DFT results

Within r²SCAN+rVV10 on rev-vdW-DF2 geometries, an ordered monolayer of the phosphonic acid C12H27O3P (R-PO(OH)2 → RPO3H* + H*, R = dodecyl, H* on a surface anion) on bare tetragonal SrTiO3(001), SrO-ended (molecules packed at 4.95 per nm², 3 to a cell) (remark: not checked against measurements) is found to have a grafting energy per molecule from the vapour onto the ungrafted surface (favourable when negative) of -3.92 eV. Within rev-vdW-DF2, CCHCH<sub>2</sub>CCCHCHC adsorbed on the Rh(211) surface precovered with 5.6 × 10^14 O atoms/cm² (periodic surface cell of 1.07 square nanometres) (remark: this method missed its lab check on clean surfaces; the surface itself rearranges; the layer rearranges into a higher form than its reference, and a lower one may exist; the search may have missed a lower arrangement of the layer) is found to have an energy of formation from CH<sub>4</sub>(g) and H<sub>2</sub>(g) of 8.66 eV and an E<sub>ads</sub> − E<sub>ads</sub>(clean surface), positive if weaker of 1.44 eV. Zr on Ni's site in Ni3Si (Pm-3m) (rich limits set by the pure elements or spontaneous vacancies, ignoring other compounds) was studied in optB86b-vdW on r²SCAN geometries (remark: not checked against measurements), where its solution energy of Zr under Ni-rich conditions, relative to bulk Zr equals 0.82 eV and its solution energy of Zr under Si-rich conditions, relative to bulk Zr equals 0.21 eV. A surface Ga atom (bonded to 3 As, and to N of the adsorbate; 0.2 Å below the adsorbate-free surface's top heavy atom) beside intact adsorbed SiH(NMe2)3 on pristine GaAs (110) facet (surface coverage 0.74 nm⁻²) was studied in HSE06 ΔSCF on r²SCAN+rVV10 geometries (remark: its lab check passed, but had no case like this; its calibration, in a metal, may not carry over), where its binding energy E<sub>b</sub> of the gallium 2p3/2 level with respect to the vacuum level of the surface without adsorbates (calibrated to one measured line) equals 1121.93 eV. O-doped GaAlAs<sub>2</sub> (P-4m2, 1.4×10²¹ cm⁻³, 6.25% of As sites substituted) (ordered alloy, periodic array of neutral dopants, at the undoped r2SCAN lattice, site symmetry mm2, no spin-orbit coupling) was studied in HSE06 on r²SCAN geometries (remark: not checked against measurements; another form is close in energy, and other methods may prefer it; the conduction band edge is ill-defined), where its dopant-induced energy shift of the lowest level arising from conduction-band-edge splitting in the majority-spin channel equals -1.206 eV, its percentage spectral weight in the lowest-lying majority-spin level of the split conduction band bottom equals 19 %, its energy shift upon doping of the second-lowest majority-spin level of the split conduction band minimum equals -0.136 eV, its majority-spin spectral weight of the second-lowest split conduction-band-edge level equals 32 %, its doping-induced shift of the third-lowest level into which the conduction band edge splits, majority spin equals 0.488 eV and its spectral weight of the third-lowest level into which the conduction band edge splits, majority spin equals 14 %. Ge on Al's site next to Ge on Al's site in wurtzite AlN (P63mc) (charge +1, spin 1/2, about Cs symmetry, nucleus: N with 3 Al at 1.87 to 1.91 Å and 1 Ge at 1.96 Å, 1.96 Å from the atom with the most spin) was studied in HSE06 (remark: this charge is never the stable one), where its ¹⁴N Fermi contact hyperfine constant equals 63.0 MHz, its dipolar hyperfine coupling T of ¹⁴N (A∥ = A<sub>iso</sub> + 2T) equals 5.96 MHz, its ¹⁴N NQCC equals 1.51 MHz, its EFG asymmetry parameter η equals 0.09, its Voronoi spin population of the atom equals 0.131 electrons and its integrated s spin density inside the atomic PAW sphere equals 0.021 electrons. Within optB88-vdW//rev-vdW-DF2, CH<sub>3</sub>OH* decomposition to CH<sub>3</sub>O* and H* on the (211) face of iridium carrying 1.6 acetylacetonate groups per square nanometer (1.82 nm² cell, acac: acetylacetonate) (remark: not checked against measurements; the layer has a lower arrangement that the search missed; the search may have missed a lower arrangement of the layer) is found to have a reaction energy E<sub>rxn</sub>, non-interacting separate adsorbates of -0.48 eV. H<sub>i</sub> migration in Ta<sub>4</sub>N<sub>5</sub> (I4/m) (at the highest-energy transition state for diffusion along [001], H coordinated by 1 N) was studied in r2SCAN, where its energy ħω of the lower of the two H modes transverse to the diffusion path (frozen lattice) equals 225 meV and its upper local-mode energy ħω_⊥ of hydrogen transverse to the path (frozen host) equals 280 meV. Within r²SCAN ΔSCF on r²SCAN+rVV10 geometries, an O atom (in C4H13N2OSn; bonded to H and Sn) of the adsorbed product of the step O-Sn(NMe2)3* + H2O → O-Sn(NMe2)2(OH)* + HNMe2 (earlier: Sn(NMe2)4 binds at O-H and loses NMe2 as HNMe2) on hydroxylated bixbyite In2O3(111), with 3.4 bridging OH per nm² (coverage 0.56 per nm²) (remark: not checked against measurements; the product may have lower forms) is found to have an O 1s XPS peak shift in binding energy, referenced to O with 2 bonded H neighbours in H<sub>2</sub>O vapour of -4.78 eV, an initial-state component of the O 1s binding energy shift with respect to O coordinated by 2 H atoms in gaseous H<sub>2</sub>O of -1.75 eV and a final-state component ΔE<sub>final</sub> of the O 1s shift from O bonded to 2 H in H<sub>2</sub>O gas of -3.03 eV. Within r²SCAN+rVV10, acetylacetone (enol) adsorbed on bare zinc-blende ZnS(110) (non-dissociative adsorption, θ = 0.82 nm⁻²) (remark: this method missed its lab check) is found to have a binding energy to the surface (negative if bound) of -1.10 eV. Within BEEF-vdW on rescaled rev-vdW-DF2 geometries, inward hopping of N at the Pt (111) facet (N overlayer of areal density 10.6 nm⁻² (5 atoms per cell), most weakly held atom penetrating from its optimal site on the surface to its optimal site no more than 2.15 Å beneath it, remainder left adsorbed) (remark: not checked against measurements; metastable, as a structure with two adatoms bonded lies lower) is found to have a zero-point-exclusive overall barrier height of 1.45 eV. Within HSE06, N<sub>i</sub> migration in calcium fluoride (Fm-3m) (path: the lowest for long-range travel, charge -1) (remark: a rival form or path lies close; the supercell may bias an open shell's anisotropy; not checked against measurements) is found to have a lowest principal value of the elastic dipole difference, saddle point minus orientation-averaged ground state (positive = expansive) of 1.2 eV, a middle principal value of the elastic dipole difference between the transition state and the orientational average of the ground state, positive for expansion of 4.2 eV and a maximum eigenvalue of the elastic dipole difference P<sub>saddle</sub> − ⟨P<sub>gs</sub>⟩, with ⟨ ⟩ the average over orientations (positive = expansive) of 4.6 eV. Within rev-vdW-DF2, the reaction Al(CH3CH(CH2)CH3)2(dmap)* → Al(CH3CH(CH2)CH3)(dmap)* + CH3CH(CH2)CH3* on Al/Cu-terminated η2-CuAl(001) (axes b < c < a) (dmap: 1-dimethylamino-2-propoxide) (remark: this method puts whole depositions too far uphill) is found to have a reaction energy E<sub>rxn</sub>, non-interacting separate adsorbates of -0.30 eV. Within r²SCAN-D4/SMD//B3LYP-D4, the aqueous cleavage of the Si-N bond of SiF3-NHSiH3 (a cluster model of silicon nitride) by HF2⁻ (4 further explicit waters, etchant at 1 mol/L, associative path) (remark: this method missed its lab check; in ωB97M-V/SMD it lies below a neighboring minimum, so is no barrier from that side) is found to have a free energy of TS1 (Si–F formation with H transfer) relative to the isolated reactants at 25 °C of 22.6 kJ/mol, a Gibbs free energy change from the isolated reactants to the second transition state (hydrogen transfer) at 25 °C of -12.5 kJ/mol and a Gibbs free energy of TS3 (Si-O bond formation) relative to the separated reactants at 25 °C of -13.9 kJ/mol. Within HSE06 ΔSCF, a Si atom (bonded to 3 O at 1.62 to 1.65 Å and 1 Si at 2.39 Å; 1.2 Å from the defect's centre; 6.1 Å into the amorphous HfSiO4 from the interface) at an O vacancy (charge 0; 5.7 Å into the amorphous HfSiO4 from the interface) in a stack of HfSiO4 on Si(001) (remark: atoms' shifts narrowly missed their lab check; one small model of the interface; the frozen core made Si's shifts 12% too large in test molecules; includes this model's interface dipole) is found to have a Si 2p binding energy minus its mean over interior atoms of the silicon without the defect of 2.55 eV. Within rev-vdW-DF2, [CH3][N]1[SiH2]2[N]([CH3])[C]12[CH3] adsorbed on Ni/Si-terminated NiSi(010) (axes b < a < c) (remark: a bond is so stretched that an adsorbate may be little more than its pieces; some starts fell apart, so it may be short-lived) is found to have a shortest N–Si bond length between adsorbate and surface of 1.87 Å, a shortest Si–Ni bond length between adsorbate and surface of 2.25 Å, a shortest H–Ni bond length between adsorbate and surface of 1.58 Å, a shortest C–Si bond length between adsorbate and surface of 2.04 Å, a longest C–N bond in the adsorbed species of 1.53 Å and a longest N–Si bond in the adsorbed species of 1.99 Å.